DFT results

Formula; Space group; System; Theory; Remark; Result
CaAuGa6; P4/mmm; Cu substituting for Au, 1 in 4; r2SCAN; -; mean density of states in a window of roughly ±0.4 eV centred on E_F 0.262 states/eV per atom
B4 Mo1 U1; Cmmm; -; TM; -; "mean density of states in a window of roughly ±0.4 eV centred on E_F 0.723 states/eV per atom; spin polarization ratio near the Fermi energy 18.07 %; maximum local spin moment 0.865 Bohr magnetons"
LaIrSiN; P4/nmm; P substituting for N, 1 in 8; HSE06; -; mean density of states in a window of roughly ±0.4 eV centred on E_F 0.185 states/eV per atom
Ca6Pt5Au; Immm; neutral O interstitial, 24-atom cell; BEEF-vdW; -; mean density of states in a window of roughly ±0.4 eV centred on E_F 0.246 states/eV per atom
Cu9 In2 Zr1; R-3m; neutral missing In atom, 36-atom cell; r2SCAN; -; mean density of states in a window of roughly ±0.4 eV centred on E_F 0.438 states/eV per atom
In6 S4 Se1 Te3; P1; -; LDA; -; mean density of states in a window of roughly ±0.4 eV centred on E_F 0.245 states/eV per atom
Ag1 Al1 Cu2; P4mm; -; r2SCAN; -; mean density of states in a window of roughly ±0.4 eV centred on E_F 0.254 states/eV per atom
Mn3 P4 Sc2 Ti3; Pmm2; -; r2SCAN+rVV10; doubtful; "mean density of states in a window of roughly ±0.4 eV centred on E_F 0.515 states/eV per atom; spin polarization ratio near the Fermi energy 1.05 %; maximum local spin moment 3.754 Bohr magnetons"
Ba2Au4In3Sb; C222; -; r2SCAN; -; mean density of states in a window of roughly ±0.4 eV centred on E_F 0.503 states/eV per atom
MnNi5P; P4/mmm; -; r2SCAN+rVV10; -; "mean density of states in a window of roughly ±0.4 eV centred on E_F 0.617 states/eV per atom; spin polarization ratio near the Fermi energy 7.53 %; maximum local spin moment 3.752 Bohr magnetons"
Cu4 Nb4 Si4 Ta1; I4/m; neutral missing Si atom, 26-atom cell; PBEsol; -; mean density of states in a window of roughly ±0.4 eV centred on E_F 0.452 states/eV per atom
Sc8CAs3S3; R-3m; -; PBEsol; -; mean density of states in a window of roughly ±0.4 eV centred on E_F 0.515 states/eV per atom
Hf4 N5 Sc1; R-3m; neutral missing N atom (site 3 of 3), 30-atom cell; r2SCAN+D3(BJ)-ATM+SOC; -; mean density of states in a window of roughly ±0.4 eV centred on E_F 0.283 states/eV per atom
Ba2MgAl3Ge4; P-4m2; neutral Ge vacancy (site 3 of 3), 30-atom cell; PBEsol; -; mean density of states in a window of roughly ±0.4 eV centred on E_F 0.338 states/eV per atom
HfZr3TiN5; I4mm; -; r2SCAN; -; mean density of states in a window of roughly ±0.4 eV centred on E_F 0.358 states/eV per atom
Pd1 Pt1 Rh1 Sn1; Pmmm; neutral antisite Pt on the Sn sublattice, 32-atom cell; HISS; -; mean density of states in a window of roughly ±0.4 eV centred on E_F 0.667 states/eV per atom
Pd2Si; P31m; -; r2SCAN; -; mean density of states in a window of roughly ±0.4 eV centred on E_F 0.215 states/eV per atom
Al2 Cu1 Mn1 Pt2 Ti2; P-4m2; neutral missing Cu atom, 32-atom cell; MVS; -; mean density of states in a window of roughly ±0.4 eV centred on E_F 0.466 states/eV per atom
Fe1 Ir1 La1 Si2; I-4m2; -; PBEsol; -; mean density of states in a window of roughly ±0.4 eV centred on E_F 0.577 states/eV per atom
Ag5 Al4 Cu1; Pm; Mg substituting for Ag (site 4 of 5), 1 in 20; r2SCAN+SOC; -; mean density of states in a window of roughly ±0.4 eV centred on E_F 0.246 states/eV per atom
Cr2AuSe4; Fd-3m; P substituting for Se, 12.5% P; vdW-DF-C09; -; "mean density of states in a window of roughly ±0.4 eV centred on E_F 0.447 states/eV per atom; spin polarization ratio near the Fermi energy 51.13 %; total magnetization of the cell 9.931 Bohr magnetons; maximum local spin moment 2.739 Bohr magnetons"
RuFeIr4; Pmmm; neutral Fe vacancy, 36-atom cell; HSE06; -; "mean density of states in a window of roughly ±0.4 eV centred on E_F 0.700 states/eV per atom; spin polarization ratio near the Fermi energy -5.15 %; total magnetization of the cell 15.21 Bohr magnetons; maximum local spin moment 3.550 Bohr magnetons"
Co3 Ge8 Ni1; C2; -; r2SCAN; -; mean density of states in a window of roughly ±0.4 eV centred on E_F 0.322 states/eV per atom
orthorhombic MnAl6; -; Cd substituting for Mn, 1 in 6; LDA; -; mean density of states in a window of roughly ±0.4 eV centred on E_F 0.358 states/eV per atom